Computed values

When SbSeI (P63mc) is calculated with rev-vdW-DF2, the bulk modulus B0 is 23 GPa.
We ran DFT-HSE06 on Hf4Ti2SiGe3 (Amm2) (+2.4% uniaxial strain along [100]) and found that its atomic volume is 17.9 Å³/atom.
We ran B3PW91 on C14H10N2 (P21/c) (at 2 GPa) and found that its computed lowest direct band-gap energy E_dir is 3.717 eV.
We ran DFT-r2SCAN on cobalt palladium silicide (CoPdSi2) (P4mm) and found that its DOS near EF (about ±0.2 eV) is 0.459 states/eV per atom and its average electron speed at the Fermi level is 3.795 10⁵ m/s.
When the Zr-Cr-Pd compound ZrCr2Pd9 (P4/mmm) is calculated with DFT (LDA), the net spin moment is 0.44 μB per atom.
We ran LAK on AgAlSiTe4 (I-4) and found that its harmonic average of the effective mass of holes over crystal directions is 0.973 m_0.
When MgHf3Ir2NiIn2 (Amm2) is calculated with DFT-HSE06, the computed band-gap energy is 0.00 eV.
When Mn2N (P-31m) is calculated with DFT-HSE06 (remark: doubtful), the lowest zone-centre optic mode frequency (negative when imaginary) is 122.6 cm^-1.
When the Ti-Zn-Rh compound Ti4ZnRh (P4/nmm) (under an applied pressure of 16 GPa) is calculated with DFT-PBEsol, the DOS near EF (about ±0.4 eV) is 0.675 states/eV per atom.
We ran r2SCAN+D3(BJ) on sodium thallium arsenide (NaTlAs) (C2/m) and found that its computed band-gap energy is 0.00 eV.
We ran rev-vdW-DF2 on COS (R3m) (+1% isotropic strain within the (10-10) plane) and found that its atomic volume is 21.3 Å³/atom.
We ran DFT-PBEsol on rubidium ytterbium selenide (RbYbSe2) (P63/mmc) and found that its Debye temperature ΘD from the average sound velocity is 220.5 K.
When BaCrS2 (P4/nmm) (spins up-down-up-down) is calculated with WC (remark: doubtful: the gap is so narrow that the bands may be crossed or inverted), the computed band-gap energy is 0.03 eV.
We ran DD-PBE0 on double perovskite Ba2MoNiO6 (remark: not the ground state) and found that its net spin moment is 0.20 μB per atom.
We ran DFT-r2SCAN on the Mg-Tl compound Mg7Tl (P-6m2) and found that its bulk modulus B0 is 41 GPa.
When manganese iron arsenide (Mn2FeAs) (F-43m) (uniaxial ε_[111] = +1%, ε⊥ = 0) is calculated with SevenNet-0 (machine-learned potential), the E(ε) − E(0) is 0.817 meV per atom and the σ_uniaxial (tensile > 0) is 2.255 GPa.
We ran r2SCAN0 on SbGaO2Se (P4mm) and found that its computed band-gap energy is 2.48 eV.
When Hg3Zn2Se5 (Cm) is calculated with Stillinger-Weber (force field), the atomic volume is 25.8 Å³/atom.
When HfTa3Si2C6 (P3m1) is calculated with DFT-r2SCAN, the crystal density is 8.924 g cm⁻³, the average distance from each atom to its closest neighbor is 1.989 Å, the a is 3.315 Å, the lattice parameter c is 16.62 Å and the mean Hf-site bond distance (CN = 4) is 2.133 Å.
When the Co-Ag-Ir compound Co2Ag2Ir3 (Cm) is calculated with HSEsol (remark: doubtful: it relaxed to a cell whose proportions differ from the given one's by over 8%), the atomic volume is 14.4 Å³/atom.
We ran DFT-PBEsol on yttrium manganese iron germanide (YMnFeGe2) (I-4m2) and found that its DOS near EF (about ±0.2 eV) is 0.498 states/eV per atom, its spin polarisation of the electronic states near the Fermi level is -17.39 %, its maximum local spin moment is 2.331 μB, its MAE per atom (> 0 for easy axis) is 0.092 meV per atom, its magnetocrystalline anisotropy energy density (positive for an easy axis) is 0.930 MJ/m³ and its orbital moment of the most magnetic element is 0.024 μB.
When Y2WMoSi2C (Cm) is calculated with PET-OMAD-S (machine-learned potential), the bulk modulus B0 is 142 GPa.
When the Sc-Fe-Ru compound Sc10FeRu (P-1) is calculated with DFT-PBEsol, the atomic volume is 21.0 Å³/atom.
We ran HSE06@PBE on HfGe2SiO8 (Cmmm) and found that its computed band-gap energy is 4.23 eV.